Calculated properties

crystal, space group, case, functional, remark, result
Ga2AlAs3, Imm2, -, GFN1-xTB (tight binding), -, bulk modulus B0 59 GPa
FeSe, -, "two-dimensional crystal, uniaxial Δa/a0 = +2% at fixed transverse dimensions, with a the shortest lattice vector", GGA-PBE, doubtful, vacuum work function 4.41 eV